First-principles data

At the PBEsol level, Rb2PoI6 (I4/m) shows an elastic stiffness c33 of 20.04 GPa, an elastic stiffness c44 of 3.54 GPa, a Poisson's ratio (Hill) of 0.335, an isotropic aggregate VP of 1.862 km s⁻¹, a transverse wave speed cT in a polycrystalline solid of 0.928 km s⁻¹ and a Debye temperature derived from elastic moduli of 88.48 K.